{"compound": "VNiPt₂", "space_group": "I4/mmm", "method": "DFT (r2SCAN)", "states at the Fermi level per eV per atom of its element (V 3d)": 1.30, "states at the Fermi level per eV per atom of its element (Ni 3d)": 0.90, "states at the Fermi level per eV per atom of its element (Pt 5d)": 0.37}
{"compound": "Sc₂Ni₄Ga₃", "space_group": "Cmce", "method": "DFT (r2SCAN)", "states at the Fermi level per eV per atom of its element (Sc 3d)": 0.67, "states at the Fermi level per eV per atom of its element (Ni 3d)": 0.44, "states at the Fermi level per eV per atom of its element (Ga 4s)": 0.040, "states at the Fermi level per eV per atom of its element (Ga 4p)": 0.35}